First-principles data

the reaction hfac* + H2O* → Hhfac* + OH* on Rh(211), Hhfac: hexafluoroacetylacetone (enol), hfac: hexafluoroacetylacetonate
functional: harmonic transition-state theory on optB88-vdW//rev-vdW-DF2
remark: the same calculation in rev-vdW-DF2 missed its lab check on barriers
log10 of the forward rate constant in site⁻¹ s⁻¹ at 200 °C and unit coverages: 8.1
log10 of the forward rate constant in site⁻¹ s⁻¹ at 300 °C and unit coverages: 8.7
log10 of the forward rate constant in site⁻¹ s⁻¹ at 400 °C and unit coverages: 9.0
base-10 logarithm of the per-site reverse rate constant in s⁻¹ at 300 °C and unit coverages: 7.1

CH2CCHCCH* dissociation to CHCCHCCH* + H* on the IrAl(110) surface exposing both Al and Ir
functional: harmonic transition-state theory on optB88-vdW//rev-vdW-DF2
remark: the same calculation in rev-vdW-DF2 missed its lab check on barriers
200 °C forward rate constant, log10(k/s⁻¹): 7.3
300 °C forward rate constant, log10(k/s⁻¹): 8.3
400 °C forward rate constant, log10(k/s⁻¹): 9.0
base-10 logarithm of the per-site reverse rate constant in s⁻¹ at 300 °C and unit coverages: 6.6
reactive sticking coefficient at 300 °C (log10): 0.0

H transfer from adsorbed H2O to adsorbed acac, giving Hacac* + OH*, on Co(0001), Hacac: acetylacetone (enol), acac: acetylacetonate
functional: harmonic transition-state theory on rev-vdW-DF2
remark: this method missed its lab check on barriers
log10 of the forward rate constant in site⁻¹ s⁻¹ at 200 °C and unit coverages: 9.6
log10 of the forward rate constant in site⁻¹ s⁻¹ at 300 °C and unit coverages: 9.9
log10 of the forward rate constant in site⁻¹ s⁻¹ at 400 °C and unit coverages: 10.2
base-10 logarithm of the per-site reverse rate constant in s⁻¹ at 300 °C and unit coverages: 11.2

CH2OH(a) → CHOH(a) + H(a) on the Cu(111) facet
functional: harmonic transition-state theory on r2SCAN+rVV10//rev-vdW-DF2
remark: the same calculation in rev-vdW-DF2 missed its lab check on barriers
200 °C forward rate constant, log10(k/s⁻¹): 4.6
300 °C forward rate constant, log10(k/s⁻¹): 6.1
400 °C forward rate constant, log10(k/s⁻¹): 7.1
base-10 logarithm of the per-site reverse rate constant in s⁻¹ at 300 °C and unit coverages: 8.9

dissociation step *Co(CO)(NO) → *Co(CO) + *NO on the (110) facet of CoSi2 terminated by both Co and Si
functional: harmonic transition-state theory on r2SCAN+rVV10//rev-vdW-DF2
remark: the same calculation in rev-vdW-DF2 missed its lab check on barriers
200 °C forward rate constant, log10(k/s⁻¹): 10.8
300 °C forward rate constant, log10(k/s⁻¹): 11.1
400 °C forward rate constant, log10(k/s⁻¹): 11.4
base-10 logarithm of the per-site reverse rate constant in s⁻¹ at 300 °C and unit coverages: 1.6

SiFI3* dissociation to SiFI2* + I* on the NiSi(111) surface exposing both Ni and Si
functional: harmonic transition-state theory on RPBE//rev-vdW-DF2
remark: the reactant is unbound in this method, so this means little
200 °C forward rate constant, log10(k/s⁻¹): 10.2
300 °C forward rate constant, log10(k/s⁻¹): 10.7
400 °C forward rate constant, log10(k/s⁻¹): 11.0

the reaction cyclo[C(CH2CH3)CH2CH2CH2CH2CH2]* → cyclo[C(CH2CH3)CH2CH2CH2CH2CH]* + H* on Ru(10-11)
functional: harmonic transition-state theory on optB88-vdW//rev-vdW-DF2
remark: the same calculation in rev-vdW-DF2 missed its lab check on barriers
200 °C forward rate constant, log10(k/s⁻¹): 12.6
300 °C forward rate constant, log10(k/s⁻¹): 12.7
400 °C forward rate constant, log10(k/s⁻¹): 12.8
base-10 logarithm of the per-site reverse rate constant in s⁻¹ at 300 °C and unit coverages: 6.6

the reaction Si(CH3)2(OC(CH3)(CHC(CH3)(O)))* → Si(CH3)(OC(CH3)(CHC(CH3)(O)))* + CH3* on Mo(110)
functional: harmonic transition-state theory on rev-vdW-DF2
remark: this method missed its lab check on barriers
200 °C forward rate constant, log10(k/s⁻¹): 8.3
300 °C forward rate constant, log10(k/s⁻¹): 9.1
400 °C forward rate constant, log10(k/s⁻¹): 9.7
base-10 logarithm of the per-site reverse rate constant in s⁻¹ at 300 °C and unit coverages: 4.9

bond scission in Ta(NH2)Cl2* to give TaCl2* and NH2* on the N-terminated ε-TaN(10-11) slab
functional: harmonic transition-state theory on rev-vdW-DF2
remark: this method missed its lab check on barriers
200 °C forward rate constant, log10(k/s⁻¹): 6.2
300 °C forward rate constant, log10(k/s⁻¹): 7.5
400 °C forward rate constant, log10(k/s⁻¹): 8.4
base-10 logarithm of the per-site reverse rate constant in s⁻¹ at 300 °C and unit coverages: 4.5

elementary reaction *Al(Me-amd)(CH3)2 → *Al(Me-amd)(CH3) + *CH3 on Al3Sc(111) (Al/Sc termination), Me-amd: N,N'-dimethylacetamidinate
functional: harmonic transition-state theory on rev-vdW-DF2
remark: this method missed its lab check on barriers
200 °C forward rate constant, log10(k/s⁻¹): 8.2
300 °C forward rate constant, log10(k/s⁻¹): 9.2
400 °C forward rate constant, log10(k/s⁻¹): 9.9
base-10 logarithm of the per-site reverse rate constant in s⁻¹ at 300 °C and unit coverages: 5.6
reactive sticking coefficient at 300 °C (log10): -0.8

H atom transfer from adsorbed AlHCl to the Al-terminated RuAl(100) surface, leaving AlCl*
functional: harmonic transition-state theory on r2SCAN+rVV10//rev-vdW-DF2
remark: the same calculation in rev-vdW-DF2 missed its lab check on barriers
200 °C forward rate constant, log10(k/s⁻¹): 1.0
300 °C forward rate constant, log10(k/s⁻¹): 3.1
400 °C forward rate constant, log10(k/s⁻¹): 4.6
base-10 logarithm of the per-site reverse rate constant in s⁻¹ at 300 °C and unit coverages: 10.1

SiH2I* -> SiH2* + I* on δ-Ni2Si(100) with Ni termination, in the b < a < c setting
functional: harmonic transition-state theory on RPBE//rev-vdW-DF2
remark: a pose with a barely broken bond is lower
200 °C forward rate constant, log10(k/s⁻¹): 8.4
300 °C forward rate constant, log10(k/s⁻¹): 9.2
400 °C forward rate constant, log10(k/s⁻¹): 9.8

reaction CH3NH* → CH2NH* + H* on Si-terminated ZrSi2(021) (axes c < a < b)
functional: harmonic transition-state theory on RPBE//rev-vdW-DF2
200 °C forward rate constant, log10(k/s⁻¹): -2.4
300 °C forward rate constant, log10(k/s⁻¹): 0.2
400 °C forward rate constant, log10(k/s⁻¹): 2.1
base-10 logarithm of the per-site reverse rate constant in s⁻¹ at 300 °C and unit coverages: 5.4

the reaction SiHF2* → SiHF* + F* on Co/Si-terminated CoSi(100)
functional: harmonic transition-state theory on optB88-vdW//rev-vdW-DF2
remark: the same calculation in rev-vdW-DF2 missed its lab check on barriers
200 °C forward rate constant, log10(k/s⁻¹): 5.5
300 °C forward rate constant, log10(k/s⁻¹): 6.7
400 °C forward rate constant, log10(k/s⁻¹): 7.6
base-10 logarithm of the per-site reverse rate constant in s⁻¹ at 300 °C and unit coverages: 11.4

SiHCH2CHCH2* → CH2CHCH2* + SiH* reaction on silicon-terminated IrSi(011) (axes b < a < c)
functional: harmonic transition-state theory on RPBE//rev-vdW-DF2
200 °C forward rate constant, log10(k/s⁻¹): 11.1
300 °C forward rate constant, log10(k/s⁻¹): 11.7
400 °C forward rate constant, log10(k/s⁻¹): 12.1
base-10 logarithm of the per-site reverse rate constant in s⁻¹ at 300 °C and unit coverages: 9.9

AlH(CH3)I(ads) → AlHI(ads) + CH3(ads) on Al3Ta(110) with Al termination
functional: harmonic transition-state theory on RPBE//rev-vdW-DF2
remark: the saddle has no imaginary mode on a rigid slab
200 °C forward rate constant, log10(k/s⁻¹): 3.2
300 °C forward rate constant, log10(k/s⁻¹): 4.7
400 °C forward rate constant, log10(k/s⁻¹): 5.8
base-10 logarithm of the per-site reverse rate constant in s⁻¹ at 300 °C and unit coverages: 9.1
reactive sticking coefficient at 300 °C (log10): -1.4

decomposition of adsorbed CH2C to adsorbed CH2 and adsorbed atomic carbon on Al-terminated Al3Ti(110)
functional: harmonic transition-state theory on rev-vdW-DF2
remark: this method missed its lab check on barriers; the saddle has no imaginary mode on a rigid slab
200 °C forward rate constant, log10(k/s⁻¹): -2.0
300 °C forward rate constant, log10(k/s⁻¹): 0.7
400 °C forward rate constant, log10(k/s⁻¹): 2.6
base-10 logarithm of the per-site reverse rate constant in s⁻¹ at 300 °C and unit coverages: 5.6

CH3OH* dissociation to CH2OH* + H* on the TiN(100) surface exposing both N and Ti
functional: harmonic transition-state theory on rev-vdW-DF2
remark: this method missed its lab check on barriers
200 °C forward rate constant, log10(k/s⁻¹): -3.0
300 °C forward rate constant, log10(k/s⁻¹): -0.4
400 °C forward rate constant, log10(k/s⁻¹): 1.4
base-10 logarithm of the per-site reverse rate constant in s⁻¹ at 300 °C and unit coverages: 7.7
reactive sticking coefficient at 300 °C (log10): -10.8

AlHF2(a) → AlHF(a) + F(a) on the W(110) facet
functional: harmonic transition-state theory on optB88-vdW//rev-vdW-DF2
remark: the same calculation in rev-vdW-DF2 missed its lab check on barriers
200 °C forward rate constant, log10(k/s⁻¹): 6.9
300 °C forward rate constant, log10(k/s⁻¹): 8.0
400 °C forward rate constant, log10(k/s⁻¹): 8.7
base-10 logarithm of the per-site reverse rate constant in s⁻¹ at 300 °C and unit coverages: 10.8
reactive sticking coefficient at 300 °C (log10): 0.0

reaction AlH2(Cp)* → AlH(Cp)* + H* on Al/Ni-terminated NiAl(110)
functional: harmonic transition-state theory on RPBE//rev-vdW-DF2
remark: no saddle, as the path falls straight to the products
200 °C forward rate constant, log10(k/s⁻¹): 10.4
300 °C forward rate constant, log10(k/s⁻¹): 10.6
400 °C forward rate constant, log10(k/s⁻¹): 10.8
base-10 logarithm of the per-site reverse rate constant in s⁻¹ at 300 °C and unit coverages: 10.6
reactive sticking coefficient at 300 °C (log10): 0.0

*CHCHCHCHCH + *O → *CHCHCHCHC + *OH on Ir(111)
functional: harmonic transition-state theory on RPBE//rev-vdW-DF2
log10 of the forward rate constant in site⁻¹ s⁻¹ at 200 °C and unit coverages: -0.4
log10 of the forward rate constant in site⁻¹ s⁻¹ at 300 °C and unit coverages: 2.0
log10 of the forward rate constant in site⁻¹ s⁻¹ at 400 °C and unit coverages: 3.7
base-10 logarithm of the per-site reverse rate constant in s⁻¹ at 300 °C and unit coverages: 1.3

surface reaction cyclo[CH2CH2CHCHCH](ads) → CpH(ads) + H(ads) on NiSi2(111) with Si termination
functional: harmonic transition-state theory on rev-vdW-DF2
remark: this method missed its lab check on barriers; the barrier may be too low, as DFT didn't follow the whole path
200 °C forward rate constant, log10(k/s⁻¹): 3.9
300 °C forward rate constant, log10(k/s⁻¹): 5.7
400 °C forward rate constant, log10(k/s⁻¹): 7.0
base-10 logarithm of the per-site reverse rate constant in s⁻¹ at 300 °C and unit coverages: 6.1

elementary step SiBrN(CH3)2* + * → SiN(CH3)2* + Br* on tetragonal MoSi2(112) with Si termination
functional: harmonic transition-state theory on rev-vdW-DF2
remark: this method missed its lab check on barriers
200 °C forward rate constant, log10(k/s⁻¹): 9.7
300 °C forward rate constant, log10(k/s⁻¹): 10.2
400 °C forward rate constant, log10(k/s⁻¹): 10.5
base-10 logarithm of the per-site reverse rate constant in s⁻¹ at 300 °C and unit coverages: 8.6

reaction Al(CH3CH(CH2)CH3)(CH2CHCH2)* → Al(CH3CH(CH2)CH3)* + CH2CHCH2* on Al/Rh-terminated RhAl(110)
functional: harmonic transition-state theory on RPBE//rev-vdW-DF2
200 °C forward rate constant, log10(k/s⁻¹): 8.8
300 °C forward rate constant, log10(k/s⁻¹): 9.3
400 °C forward rate constant, log10(k/s⁻¹): 9.7
base-10 logarithm of the per-site reverse rate constant in s⁻¹ at 300 °C and unit coverages: 5.3